Simulation summary

[r²SCAN+rVV10] Rb2SnBr2F4 (space group I4/mmm): DOS effective mass m_d* of the conduction band = 0.57 m₀, electron effective density of states (Nc) at 300 K = 1.1e+19 cm⁻³, energy of the next conduction band above the lowest one = 2.83 eV, effective mass of holes = 2.4 m₀, hole DOS effective mass = 4.2 m₀, effective density of states in the valence band at 300 K = 2.2e+20 cm⁻³
[r²SCAN+rVV10 shifted to the HSE06 gap] K3Sc3HfSe8 (space group R-3m): refractive index extrapolated to infinite wavelength = 2.47, optical permittivity ε_opt = 6.08, optical constant n at 589 nm = 2.75, Δn(λ → ∞) = 0.251, birefringence Δn at 589 nm = 0.442, direct absorption onset at α = 1 μm⁻¹ = 2.73 eV